Relaxed structures from a DFT study of the etch step (*N)2(*NH)SiH + HF(g) → (*N)2SiHF···*NH2 (HF adding across the Si-N back bond (to *NH)) on β-Si3N4(0001) with 6.0 Si-H and 6.0 NH per nm²

They can include metastable forms, forms that only their symmetry keeps from distorting, and reference structures, such as a clean host or a free molecule. Many lattices were held, and may come from another functional. Learned potentials proposed many of the starting structures, and made any amorphous part.

A slab (1 F, 37 H, 60 N and 45 Si atoms), relaxed in r2SCAN+rVV10 with the first 60 atoms held:
143
Lattice="13.1581 0 0 -6.5791 11.3953 0 0 0 22.5" pbc="T T F"
H 10.907 0.976 6
H 6.859 1.361 6
H 1.971 1.461 6
H 4.328 4.775 6
H 0.28 5.159 6
H 8.55 5.26 6
H -2.251 8.573 6
H 6.859 8.958 6
H 1.971 9.058 6
H 4.546 1.866 6.36
H -0.657 2.727 6.36
H 9.269 3.005 6.359
H -2.033 5.664 6.36
H 5.922 6.525 6.36
H 2.689 6.803 6.359
H 4.546 9.463 6.36
H -0.657 10.323 6.36
H -3.89 10.602 6.359
N 8.772 0 7.197
Si 10.487 0.212 7.197
Si 7.731 1.379 7.197
Si 1.52 2.207 7.197
N -0.203 2.392 7.197
N 4.609 2.426 7.197
N 8.752 2.779 7.197
N 2.193 3.798 7.197
Si 3.908 4.011 7.197
Si 1.152 5.177 7.197
Si 8.099 6.006 7.197
N -1.97 6.225 7.197
N 6.376 6.191 7.197
N 2.173 6.577 7.197
N -4.386 7.597 7.197
Si -2.672 7.809 7.197
Si 7.731 8.975 7.197
Si 1.52 9.804 7.197
N -0.203 9.989 7.197
N 4.609 10.023 7.197
N -4.406 10.375 7.197
N 4.386 0 8.649
N 10.985 1.02 8.649
N 1.97 1.372 8.649
N 6.783 1.406 8.649
Si 5.059 1.591 8.649
Si -1.152 2.42 8.649
Si 9.251 3.586 8.649
N -2.193 3.799 8.649
N 4.406 4.818 8.649
N 0.203 5.205 8.649
N 8.549 5.171 8.649
Si -1.52 5.389 8.649
Si 5.427 6.218 8.649
Si 2.672 7.384 8.649
N 4.386 7.597 8.649
N -2.173 8.617 8.649
N 1.97 8.969 8.649
N 6.782 9.003 8.649
Si 5.059 9.188 8.649
Si -1.152 10.017 8.649
Si -3.908 11.183 8.649
N 8.77 0 10.107
Si 10.485 0.203 10.09
Si 7.738 1.385 10.094
Si 1.512 2.213 10.09
N -0.216 2.39 10.104
N 4.615 2.413 10.103
N 8.76 2.79 10.103
N 2.194 3.8 10.107
Si 3.91 4.001 10.093
Si 1.162 5.185 10.093
Si 8.09 6.008 10.094
N -1.961 6.211 10.105
N 6.362 6.191 10.102
N 2.182 6.591 10.105
N -4.385 7.595 10.107
Si -2.67 7.797 10.093
Si 7.74 8.979 10.091
Si 1.508 9.809 10.094
N -0.22 9.989 10.105
N 4.616 10.012 10.104
N -4.4 10.387 10.104
N 10.952 1.028 11.525
N 1.993 1.396 11.524
N 6.787 1.382 11.53
N 4.383 4.827 11.53
N 0.214 5.179 11.533
N 8.569 5.187 11.53
N -2.201 8.62 11.533
N 1.987 8.991 11.532
N 6.792 8.972 11.525
Si 5.071 1.589 11.568
Si -1.157 2.397 11.57
Si 9.247 3.597 11.568
Si -1.5 5.386 11.569
Si 5.42 6.208 11.567
Si 2.666 7.403 11.568
Si 5.08 9.194 11.569
Si -1.164 10.002 11.569
Si -3.923 11.197 11.57
N -2.186 3.793 11.688
N 4.388 7.603 11.685
N -2.2 11.392 11.687
N 4.603 2.496 12.949
N 8.694 2.739 12.949
N 6.44 6.16 12.948
Si 10.461 0.266 13.001
Si 7.695 1.346 13.004
Si 1.583 2.205 12.998
N -0.135 2.309 12.959
Si 3.899 4.059 13.004
Si 1.122 5.156 13.006
Si 8.146 5.991 13.004
N -1.965 6.29 12.952
N 2.116 6.55 12.952
Si -2.676 7.847 13.007
Si 7.695 8.926 13.001
Si 1.556 9.79 13.007
N -0.149 9.952 12.952
N 4.639 10.119 12.955
N -4.509 10.358 12.959
N 2.193 3.809 13.149
N 2.185 11.391 13.148
N -4.378 7.594 13.15
H 4.574 1.95 13.801
H -0.586 2.631 13.809
H 9.189 2.98 13.799
H -1.989 5.742 13.804
H 5.985 6.472 13.797
H 2.604 6.801 13.804
H 4.637 9.586 13.817
H -0.609 10.252 13.803
H -4.005 10.588 13.809
H 10.916 1.069 14.153
H 2.05 1.409 14.15
H 6.781 1.36 14.166
H 4.368 4.842 14.167
H 0.207 5.162 14.168
H 8.591 5.193 14.166
H -2.212 8.637 14.167
H 6.771 8.916 14.151
H 2.006 8.994 14.169
H 0.058 0.068 14.339
F 0.006 0.002 15.267

A slab (1 F, 37 H, 60 N and 45 Si atoms), relaxed in r2SCAN+rVV10 with the first 60 atoms held:
143
Lattice="13.1581 0 0 -6.5791 11.3953 0 0 0 22.5" pbc="T T F"
H 10.907 0.976 6
H 6.859 1.361 6
H 1.971 1.461 6
H 4.328 4.775 6
H 0.28 5.159 6
H 8.55 5.26 6
H -2.251 8.573 6
H 6.859 8.958 6
H 1.971 9.058 6
H 4.546 1.866 6.36
H -0.657 2.727 6.36
H 9.269 3.005 6.359
H -2.033 5.664 6.36
H 5.922 6.525 6.36
H 2.689 6.803 6.359
H 4.546 9.463 6.36
H -0.657 10.323 6.36
H -3.89 10.602 6.359
N 8.772 0 7.197
Si 10.487 0.212 7.197
Si 7.731 1.379 7.197
Si 1.52 2.207 7.197
N -0.203 2.392 7.197
N 4.609 2.426 7.197
N 8.752 2.779 7.197
N 2.193 3.798 7.197
Si 3.908 4.011 7.197
Si 1.152 5.177 7.197
Si 8.099 6.006 7.197
N -1.97 6.225 7.197
N 6.376 6.191 7.197
N 2.173 6.577 7.197
N -4.386 7.597 7.197
Si -2.672 7.809 7.197
Si 7.731 8.975 7.197
Si 1.52 9.804 7.197
N -0.203 9.989 7.197
N 4.609 10.023 7.197
N -4.406 10.375 7.197
N 4.386 0 8.649
N 10.985 1.02 8.649
N 1.97 1.372 8.649
N 6.783 1.406 8.649
Si 5.059 1.591 8.649
Si -1.152 2.42 8.649
Si 9.251 3.586 8.649
N -2.193 3.799 8.649
N 4.406 4.818 8.649
N 0.203 5.205 8.649
N 8.549 5.171 8.649
Si -1.52 5.389 8.649
Si 5.427 6.218 8.649
Si 2.672 7.384 8.649
N 4.386 7.597 8.649
N -2.173 8.617 8.649
N 1.97 8.969 8.649
N 6.782 9.003 8.649
Si 5.059 9.188 8.649
Si -1.152 10.017 8.649
Si -3.908 11.183 8.649
N 8.77 0.001 10.106
Si 10.486 0.201 10.089
Si 7.739 1.388 10.094
Si 1.511 2.213 10.089
N -0.218 2.389 10.107
N 4.613 2.415 10.101
N 8.765 2.791 10.105
N 2.192 3.8 10.108
Si 3.909 4.002 10.092
Si 1.161 5.185 10.093
Si 8.09 6.008 10.094
N -1.962 6.21 10.105
N 6.363 6.188 10.102
N 2.18 6.591 10.105
N -4.386 7.595 10.107
Si -2.671 7.798 10.094
Si 7.738 8.979 10.094
Si 1.508 9.81 10.093
N -0.219 9.99 10.103
N 4.615 10.012 10.103
N -4.4 10.386 10.103
N 10.954 1.026 11.525
N 1.986 1.391 11.524
N 6.787 1.392 11.529
N 4.381 4.827 11.529
N 0.213 5.18 11.535
N 8.571 5.186 11.531
N -2.2 8.621 11.53
N 1.983 8.991 11.532
N 6.79 8.974 11.529
Si 5.072 1.593 11.564
Si -1.156 2.391 11.574
Si 9.249 3.597 11.572
Si -1.503 5.39 11.571
Si 5.421 6.208 11.566
Si 2.667 7.407 11.566
Si 5.077 9.193 11.571
Si -1.164 10.003 11.567
Si -3.916 11.194 11.568
N 4.384 0.002 11.676
N -2.179 3.792 11.702
N 4.388 7.601 11.679
N 4.593 2.496 12.945
N 6.437 6.155 12.948
N 4.612 10.11 12.948
N -4.476 10.344 12.949
Si 10.45 0.26 12.997
Si 7.691 1.351 13.004
Si 1.601 2.208 12.993
N -0.137 2.29 12.992
N 8.696 2.739 12.952
Si 3.898 4.062 13.003
Si 1.125 5.169 13.005
Si 8.144 5.994 13.004
N -1.971 6.296 12.952
N 2.118 6.558 12.955
Si -2.685 7.856 13.007
Si 7.696 8.943 13.007
Si 1.552 9.79 13.007
N -0.153 9.953 12.951
N 2.189 3.817 13.145
N 2.175 11.394 13.143
N -4.386 7.597 13.151
H -0.531 2.844 13.749
H 4.561 1.947 13.796
H 9.201 2.969 13.8
H -2.024 5.743 13.799
H 5.985 6.483 13.794
H 2.608 6.811 13.805
H 4.713 9.622 13.831
H -0.614 10.251 13.802
H -4.088 10.666 13.828
H 10.892 1.072 14.146
H 2.087 1.418 14.139
H 6.776 1.368 14.166
H 4.364 4.842 14.168
H 0.204 5.161 14.164
H 8.591 5.195 14.165
H -2.215 8.639 14.169
H 6.777 8.946 14.162
H 1.997 8.998 14.172
H -0.171 0.731 14.291
F -0.051 0.231 15.08

A slab (1 F, 37 H, 60 N and 45 Si atoms), relaxed in r2SCAN+rVV10 with the first 60 atoms held:
143
Lattice="13.1581 0 0 -6.5791 11.3953 0 0 0 22.5" pbc="T T F"
H 10.907 0.976 6
H 6.859 1.361 6
H 1.971 1.461 6
H 4.328 4.775 6
H 0.28 5.159 6
H 8.55 5.26 6
H -2.251 8.573 6
H 6.859 8.958 6
H 1.971 9.058 6
H 4.546 1.866 6.36
H -0.657 2.727 6.36
H 9.268 3.005 6.359
H -2.033 5.664 6.36
H 5.922 6.525 6.36
H 2.69 6.803 6.359
H 4.546 9.463 6.36
H -0.657 10.323 6.36
H -3.89 10.602 6.359
N 8.772 0 7.197
Si 10.487 0.212 7.197
Si 7.731 1.378 7.197
Si 1.52 2.207 7.197
N -0.203 2.392 7.197
N 4.609 2.426 7.197
N 8.752 2.779 7.197
N 2.193 3.798 7.197
Si 3.908 4.011 7.197
Si 1.152 5.177 7.197
Si 8.099 6.006 7.197
N -1.97 6.225 7.197
N 6.376 6.19 7.197
N 2.173 6.577 7.197
N -4.386 7.597 7.197
Si -2.672 7.809 7.197
Si 7.731 8.975 7.197
Si 1.52 9.804 7.197
N -0.203 9.989 7.197
N 4.609 10.023 7.197
N -4.406 10.375 7.197
N 4.386 0 8.649
N 10.985 1.02 8.649
N 1.97 1.372 8.649
N 6.782 1.406 8.649
Si 5.059 1.591 8.649
Si -1.152 2.42 8.649
Si 9.251 3.586 8.649
N -2.193 3.798 8.649
N 4.406 4.818 8.649
N 0.203 5.205 8.649
N 8.549 5.171 8.649
Si -1.52 5.39 8.649
Si 5.427 6.218 8.649
Si 2.672 7.384 8.649
N 4.386 7.597 8.649
N -2.173 8.617 8.649
N 1.97 8.969 8.649
N 6.782 9.003 8.649
Si 5.059 9.188 8.649
Si -1.152 10.017 8.649
Si -3.908 11.183 8.649
Si 10.49 0.19 10.084
Si 7.746 1.375 10.087
Si 1.512 2.192 10.132
N -0.221 2.404 10.09
N 4.624 2.42 10.1
N 8.767 2.785 10.103
N 2.195 3.784 10.11
Si 3.907 4.001 10.091
Si 1.165 5.165 10.092
Si 8.089 6.015 10.091
N -1.948 6.22 10.108
N 6.363 6.196 10.1
N 2.17 6.585 10.103
N -4.382 7.598 10.107
Si -2.668 7.806 10.097
Si 7.744 8.987 10.094
Si 1.504 9.801 10.097
N -0.221 9.991 10.105
N 4.621 10.007 10.104
N -4.393 10.391 10.11
N 2.2 11.386 10.107
N 10.973 1.013 11.528
N 6.807 1.359 11.52
Si -1.204 2.422 11.493
N 4.365 4.849 11.513
N 0.221 5.121 11.544
N 8.56 5.19 11.53
N -2.201 8.633 11.533
N 1.972 8.976 11.538
N 6.793 8.97 11.53
N 1.917 1.374 11.586
Si 5.099 1.611 11.565
Si 9.229 3.605 11.566
Si -1.49 5.4 11.57
Si 5.417 6.211 11.56
Si 2.659 7.389 11.568
Si 5.082 9.182 11.566
Si -1.172 10.023 11.569
Si -3.925 11.215 11.586
N 4.384 0.027 11.683
N -2.199 3.812 11.675
N 4.38 7.601 11.682
N 4.777 2.589 12.935
N 8.707 2.728 12.944
N 6.434 6.163 12.943
N -1.953 6.303 12.95
N 4.617 10.096 12.947
Si 10.447 0.238 12.992
Si 7.696 1.343 13.001
N -0.191 2.323 12.955
Si 3.928 4.071 12.996
Si 1.165 5.095 13.005
Si 8.137 5.993 13.005
N 2.12 6.515 12.951
Si -2.681 7.86 13.008
Si 7.702 8.933 13.008
Si 1.541 9.779 13.01
N -0.159 9.963 12.956
N -4.471 10.328 12.96
N 2.231 3.753 13.179
N -4.382 7.588 13.154
N 2.182 11.381 13.153
Si 1.768 2.074 13.259
H -0.483 1.475 13.448
H -0.467 3.048 13.62
H 2.928 1.283 13.752
H 4.671 2.023 13.769
H 9.155 3.011 13.807
H -1.953 5.771 13.811
H 5.968 6.44 13.798
H 2.64 6.74 13.791
H 4.576 9.544 13.796
H -0.615 10.287 13.8
H -4.044 10.638 13.825
H 10.94 1.026 14.15
H 4.364 4.894 14.146
H 0.213 5.071 14.146
H 6.797 1.353 14.172
H 8.577 5.183 14.163
H -2.213 8.635 14.175
H 6.78 8.94 14.165
H 1.99 8.982 14.172
F 1.124 1.801 14.791
